Simulation summary

[TM] CoRu5Sn6 (C2/m), +2.4% biaxial strain in the (001) plane (remark: doubtful): computed E_gap = 0.00 eV
[LC-ωPBE] Cu3Sc3SiSe8 (P-4), on the lattice of Cu3Ga3SiSe8: computed E_gap = 7.40 eV
[HSE06 hybrid DFT] CuMoO4 (copper molybdate) (P2/c, #13): computed E_gap = 2.06 eV
[r2SCAN meta-GGA] PdNi2Si2 (I4/mmm, #139), external pressure of 2 GPa: computed E_gap = 0.00 eV